[transition-state theory on rev-vdW-DF2//r2SCAN+rVV10 (no better than guessing on published processes)] bare Ru(0001) against amorphous Si3N4 having 4.3 NH2 and 4.3 NH sites per nm², initial uptake of tricarbonyl(2,3-dimethylbutadiene)ruthenium after the inhibitor 3-hexyne (100 Pa; a full layer wherever it stays), at 10 Pa precursor (remark: this method missed its lab check on sticking probabilities; first steps on ideal surfaces, not a film's selectivity; one patch of a glass that a learned potential made; the slab has a lower form; this approach missed its lab check on selectivity; uptake on Ru(0001) is rough): log10 of the uptake rate on Ru(0001) over that on Si3N4 (150 °C) = -9.1, log10 of the uptake rate on Ru(0001) over that on Si3N4 (250 °C) = -7.8, log10 of the uptake rate on Ru(0001) over that on Si3N4 (350 °C) = -7.0